Calculated properties

TlCu2Br3 in Cmcm | r2SCAN+rVV10 | electron effective mass m_e* along the a direction 0.51 m_e | effective mass of electrons along the crystallographic c axis 0.56 m_e | m_e* along b 0.75 m_e
ordered Mg0.25Hg0.75Te in I-42m | r2SCAN+rVV10 | ab-plane effective electron mass 0.050 m_e | effective mass of electrons along the crystallographic c axis 0.054 m_e
C18H16Cl2N4O2S2 in P-1 | r2SCAN+rVV10 | electron effective mass along an axis tilted 4 degrees from [10−1] 1.1 m_e | electron effective mass along an axis tilted 26 degrees from [1−11] 6.6 m_e | electron effective mass m* along a direction tilted 20° from the reciprocal axis b* 18 m_e
CsKTl2F4 in P2/m | DFT (r2SCAN) | m_e* along b 0.39 m_e | effective electron mass at 16° to the a direction 0.65 m_e | effective mass of electrons at an angle of 16° to the normal of the ab plane 1.5 m_e
KCdMnCl5 in C2/c | r2SCAN+U+rVV10 | electron effective mass along a direction 16° from [001] 0.48 m_e | m_e* along b 0.65 m_e | electron effective mass at 16° from the normal to the bc plane 0.68 m_e
langasite Ba3Co3(TeO6)(PO4)2 | r2SCAN+U | ab-plane effective electron mass 0.59 m_e | effective mass of electrons along the crystallographic c axis 0.68 m_e
CaMg3O4 in Cmmm | DFT (r2SCAN) | effective mass of electrons along the crystallographic c axis 0.37 m_e | electron effective mass m_e* along the a direction 0.37 m_e | m_e* along b 0.37 m_e
CsBiCrCl6 in C2 | r2SCAN+U+rVV10 | electron effective mass along an axis tilted 21 degrees from [101] 4.1 m_e | m_e* along b 6.9 m_e | electron effective mass along an axis tilted 16 degrees from [10−1] 13 m_e
Cs3Sn2(SO4)2Cl3 in C2/m | DFT (r2SCAN) | m_e* along b 0.78 m_e | effective electron mass along c* 1.9 m_e | electron effective mass m_e* along the a direction 9.4 m_e
BaO3 in Aea2 | DFT (r2SCAN) | m_e* along b 1.2 m_e | effective mass of electrons along the crystallographic c axis 1.2 m_e | electron effective mass m_e* along the a direction 2.0 m_e
C12H10O4PbS2 in C2/c | r2SCAN+rVV10 | conduction-band effective mass along the [101] axis 2.1 m_e | m_e* along b 4.0 m_e | electron effective mass along an axis tilted 9 degrees from [10−1] 21 m_e
RbCdSb in P63/mmc | r2SCAN+rVV10 | ab-plane effective electron mass 0.036 m_e | effective mass of electrons along the crystallographic c axis 0.60 m_e
Rb2PbZn2Se4 in C2/m | r2SCAN+rVV10 | effective electron mass at 7° to the a direction 0.20 m_e | m_e* along b 0.90 m_e | effective mass of electrons at an angle of 7° to the normal of the ab plane 3.8 m_e
FrTl3Br8 in P-3m1 | r2SCAN+rVV10 | ab-plane effective electron mass 0.29 m_e | effective mass of electrons along the crystallographic c axis 2.4 m_e
CsTi(C2O4)2·5H2O in P2_1/m | r2SCAN+U+rVV10 | m_e* along b 2.2 m_e | effective mass of electrons along the crystallographic c axis 5.4 m_e
CsRbNiH6 in P3m1 | r2SCAN+rVV10 | ab-plane effective electron mass 0.74 m_e | effective mass of electrons along the crystallographic c axis 1.1 m_e
ErPtF7 in P2_1/c | DFT (r2SCAN) | effective mass of electrons at an angle of 13° to the normal of the ab plane 2.5 m_e | effective electron mass at 13° to the a direction 7.7 m_e | m_e* along b 9.1 m_e
AmCl4 in P-1 | r2SCAN+rVV10 | electron effective mass along an axis tilted 7 degrees from [10−1] 33 m_e | electron effective mass along an axis tilted 15 degrees from [1−11] 39 m_e
ordered In2Se0.5S2.5 in Pmmn | r2SCAN+rVV10 | m_e* along b 0.14 m_e | effective mass of electrons along the crystallographic c axis 0.15 m_e | electron effective mass m_e* along the a direction 0.16 m_e
In4As3P in Pmm2 | r2SCAN+rVV10 | electron effective mass m_e* along the a direction 0.032 m_e | m_e* along b 0.033 m_e | effective mass of electrons along the crystallographic c axis 0.034 m_e
RaLa2CoS5 in I4/mcm | DFT (r2SCAN) | ab-plane effective electron mass 4.5 m_e | effective mass of electrons along the crystallographic c axis 2.7 m_e
Tm2GeAt2 in P-3m1 | r2SCAN+rVV10 | ab-plane effective electron mass 0.24 m_e | effective mass of electrons along the crystallographic c axis 1.7 m_e
Cu3PO4 in P-3m1 | DFT (r2SCAN) | ab-plane effective electron mass 0.59 m_e | effective mass of electrons along the crystallographic c axis 7.2 m_e
Rb3CdPu2O9 in Cm | DFT (r2SCAN) | m_e* along b 4.7 m_e | electron effective mass at 5° from the normal to the bc plane 18 m_e
V9Sb7O32 in P-1 | r2SCAN+U | electron effective mass m_e* along the a direction 3.2 m_e
KH4F5 in I4_1/a | DFT (r2SCAN) | ab-plane effective electron mass 0.64 m_e | effective mass of electrons along the crystallographic c axis 0.64 m_e
RbBa3BiO6 in R-3c | DFT (r2SCAN) | ab-plane effective electron mass 0.54 m_e | effective mass of electrons along the crystallographic c axis 0.61 m_e
Ca4Cu5O10 in Cmme | DFT (r2SCAN) | m_e* along b 1.1 m_e | electron effective mass m_e* along the a direction 3.3 m_e | effective mass of electrons along the crystallographic c axis 16 m_e
LaMn2AmO6 in Pmc2_1 | r2SCAN+U | electron effective mass m_e* along the a direction 0.44 m_e | m_e* along b 2.6 m_e | effective mass of electrons along the crystallographic c axis 3.1 m_e
Fr2VCl6 in I4/mmm | r2SCAN+U+rVV10 | ab-plane effective electron mass 2.8 m_e | effective mass of electrons along the crystallographic c axis 5.2 m_e
Zn2(SO3)(SO4) in P-1 | DFT (r2SCAN) | electron effective mass along an axis tilted 21 degrees from [1−1−1] 0.51 m_e | electron effective mass along an axis tilted 12 degrees from [101] 0.70 m_e | electron effective mass along an axis tilted 30 degrees from [110] 2.0 m_e
Rb2Y2US6 in C2/m | r2SCAN+rVV10 | electron effective mass m_e* along the a direction 16 m_e | m_e* along b 28 m_e